Simulation summary

HSE06 gives La on Hf's site next to Ta on Hf's site in HfO2 in Pca21 (charge -1, spin 1/2, about C1 symmetry, nucleus: Hf with 7 O at 2.03 to 2.27 Å, 3.43 Å from the atom with the most spin) (remark: hardly checked against measurements for such a metal; the electron may be partly the host's own; the isotropic part lacks core polarization) an isotropic component of the ¹⁷⁷Hf hyperfine tensor of 5.94 MHz and a ¹⁷⁷Hf anisotropic hyperfine parameter b (A∥ = a + 2b) of 0.21 MHz.